DFT results

* rocksalt MgO, zinc interstitial defect, in the lowest form on its migration path: DFT-PBEsol (remark: not checked against measurements) isotropic principal value of the elastic dipole (positive if it expands the crystal) (charge +2, Fermi level at the valence band top) 24.3 eV
* CaF2-type CoSi2, cobalt-site palladium: DFT-PBEsol (remark: not checked against measurements) isotropic principal value of the elastic dipole (positive if it expands the crystal) 9.9 eV
* fcc Pt, manganese at a substitutional site: DFT-PBEsol (remark: this method missed its lab check) isotropic principal value of the elastic dipole (positive if it expands the crystal) -3.4 eV
* Ta (Im-3m, No. 229), tungsten at a substitutional site: DFT-PBEsol (remark: this method missed its lab check) isotropic principal value of the elastic dipole (positive if it expands the crystal) -3.0 eV
* 3C-SiC (F-43m, No. 216), carbon-site chlorine, in its lowest form at each charge: DFT-r2SCAN (remark: not checked against measurements) isotropic principal value of the elastic dipole (positive if it expands the crystal) (charge +1, Fermi level at the valence band top) 15.8 eV
* zinc-blende GaAs (F-43m), interstitial Ti, in its lowest form at each charge: DFT-r2SCAN isotropic principal value of the elastic dipole (positive if it expands the crystal) (charge +1, Fermi level at the valence band top) 6.1 eV
* zincblende SiGe, silicon-site cadmium, an ordered alloy, in its lowest form at each charge: DFT-HSE06 (remark: not checked against measurements) isotropic principal value of the elastic dipole (positive if it expands the crystal) (charge -2, Fermi level at the valence band top) 6.4 eV
* rock-salt ZrN (Fm-3m), Ag on Zr's site: RPBE (remark: not checked against measurements) isotropic principal value of the elastic dipole (positive if it expands the crystal) 4.6 eV
* Cu (Fm-3m), W on Cu's site: DFT-PBEsol (remark: this method missed its lab check) isotropic principal value of the elastic dipole (positive if it expands the crystal) 6.0 eV
* diamond cubic Si, arsenic at a substitutional site, in its lowest form at each charge: DFT-HSE06 isotropic principal value of the elastic dipole (positive if it expands the crystal) (charge +1, Fermi level at the valence band top) 1.4 eV
* Al (Fm-3m), interstitial F, in the lowest form on its migration path: DFT-PBEsol (remark: this method missed its lab check) isotropic principal value of the elastic dipole (positive if it expands the crystal) 6.9 eV
* diamond (C), selenium at a substitutional site, in its lowest form at each charge: DD-r²SCAN isotropic principal value of the elastic dipole (positive if it expands the crystal) (charge +2, Fermi level at the valence band top) 33.3 eV
* alpha-W, lattice vacancy, in the lowest form on its migration path: DFT-PBEsol (remark: this method missed its lab check) isotropic principal value of the elastic dipole (positive if it expands the crystal) -11.1 eV
* Au (Fm-3m), vanadium (V, which isn't a vacancy) on Au's site: DFT-r2SCAN (remark: a doubtful electronic state; the same calculation in PBEsol missed its lab check) isotropic principal value of the elastic dipole (positive if it expands the crystal) -1.5 eV
* rock-salt TiN (Fm-3m), Co on Ti's site: DFT-PBEsol (remark: not checked against measurements) isotropic principal value of the elastic dipole (positive if it expands the crystal) -1.9 eV
* face-centered cubic Rh, titanium at a substitutional site: RPBE (remark: the same calculation in PBEsol missed its lab check) isotropic principal value of the elastic dipole (positive if it expands the crystal) 1.7 eV